First-principles data

bare Si(100), with buckled dimers (p(2×2)), etch step CF4(g) → CF3 (on 1 Si) + F (on 1 Si) (CF4 breaking its C-F bond), 1.18 nm² cell
functional: RPBE//r2SCAN+rVV10
remark: not checked against measurements; a lower path may exist
activation barrier (from the adsorbed state): 1.21 eV
transition-state energy (relative to the separated reactants): 1.36 eV
reverse barrier: 3.60 eV
overall barrier (largest rise from any state to a later one): 1.36 eV

w-AlN, C_Al center, charge -2, spin 1/2, about Cs symmetry, nucleus: C with 2 N at 1.53 Å and 2 Al at 2.13 Å, part of the defect and with the most spin
functional: HSE06
remark: this charge is never the stable one
isotropic ¹³C hyperfine coupling a: 257 MHz
axial ¹³C hyperfine coupling b (A∥ = a + 2b): 72.2 MHz
net spin on the atom (in its Voronoi cell): 0.696 electrons
net s spin on the atom (in its PAW sphere): 0.048 electrons
net p spin on the atom (in its PAW sphere): 0.382 electrons

gaseous SnFBr2, name: dibromofluorotin
functional: ωB97M-V//ωB97X-D3(BJ)
change in the cation's energy on relaxing from the neutral's geometry: -0.93 eV
change in the anion's energy on relaxing from the neutral's geometry: -0.70 eV

Sn-doped SiGe (F-43m, 7.3×10²⁰ cm⁻³, 3.12% of Ge sites substituted), ordered alloy, neutral dopants in a periodic supercell, undoped r2SCAN lattice parameters, without SOC
functional: TASK on r2SCAN geometries
remark: not checked against measurements
band velocity relative to the undoped band's (corrected for the array's band folding, conduction band, at the level that one electron per dopant would reach): 1
spectral weight kept by the unfolded band (conduction band, at the level that one electron per dopant would reach): 98 %
share of the band on Sn (conduction band, at the level that one electron per dopant would reach): 1.7 %
share of the band on the replaced atom before doping (conduction band, at the level that one electron per dopant would reach): 1.6 %

H-covered 4H-SiC(000-1), reaction SiH2(g) + H* → SiH3* (insertion in a surface bond) at a surface C atom, 0.98 nm² cell
functional: transition-state theory on HSE06-D3(BJ)//r2SCAN+rVV10
remark: not checked against measurements
log10 of the rate constant of crossing the barrier in s⁻¹ (from the adsorbed state, 1100 °C): 10.1
log10 of the rate constant of crossing the barrier in s⁻¹ (from the adsorbed state, 1350 °C): 10.3
log10 of the rate constant of crossing the barrier in s⁻¹ (from the adsorbed state, 1600 °C): 10.6

perovskite-phase SrTiO₃ with Ca occupying 4 of the Sr sites in 8 formula units, (110) epilayer at +2% biaxial strain, single SQS cell of P1 symmetry
functional: r2SCAN+rVV10
remark: not checked against measurements; for one orientation of the dopants
share of O in the valence band edge: 0.98
share of Ti in the conduction band edge: 0.92
share of O in the conduction band edge: 0.05

ZrO₂ (polar orthorhombic Pca2₁) doped with Sm on 12.5% of the cation sublattice and charge-balanced by vacancies on 3.12% of O sites, zero stress, single Zr₂₈Sm₄O₆₂ SQS, single domain, axis 1 ∥ long axis, axis 3 ∥ P (fluorite reference)
functional: GGA-PBEsol
remark: not checked against measurements; a more distorted form of the stress-free polar phase is lower
piezoelectric constant e33: -0.99 C/m²
piezoelectric constant e31: 0.05 C/m²
piezoelectric constant e32: -0.94 C/m²
piezoelectric constant e15: 0.04 C/m²
piezoelectric constant e24: 0.90 C/m²

the reaction C2H4* → 2 CH2* on Ni(111)
functional: RPBE//rev-vdW-DF2
remark: not checked against measurements
reaction energy (each species adsorbed separately): 0.57 eV

WSi2 (I4/mmm), free-standing 0.23 nm thick (110) film, 1 atomic layer
functional: RPBE on rescaled r2SCAN geometries
largest atomic magnetic moment: 1.44 μB
lowest atomic magnetic moment (negative if opposed to the largest): -0.04 μB
net sum of the atomic magnetic moments (per 3-atom cell): 1.36 μB

m-HfO₂, (Si_Hf + Al_Hf) complex, charge -1, C1 symmetry, local vibrational mode: the highest of 3
functional: r²SCAN
remark: its lab check passed, but had no case like this
harmonic wavenumber: 895 cm-1
harmonic wavenumber (³⁰Si in place of ²⁸Si at the defect's Si): 885 cm-1

a-Si₃N₄ slab terminated by NH₂ (4.3 nm⁻²) and NH (4.3 nm⁻²), reaction N-H* + Hf(NMe2)4 → N-Hf(NMe2)3* + HNMe2 (Hf(NMe2)4 = tetrakis(dimethylamido)hafnium), A = 1.16 nm² per cell
functional: rev-vdW-DF2//r2SCAN+rVV10
remark: not checked against measurements; includes a surface proton's move; its edge-sharing tetrahedra may be unusually reactive; one patch of a glass that a learned potential made; the slab has a lower form
reaction energy (from the separated reactants to the adsorbed products): -0.72 eV
reaction energy (from the separated reactants to the separated products): -0.21 eV
reaction energy (from the separated reactants to the separated products, with the surface annealed): -0.92 eV
desorption energy of the gaseous product: 0.51 eV

gas-phase dissociation TiCp(NMe2) → TiCp + NMe2
functional: PBE0-D3(BJ)//ωB97X-D3(BJ)
remark: not checked against measurements; a ground state's spin is unsure
bond dissociation energy at 0 K: 3.57 eV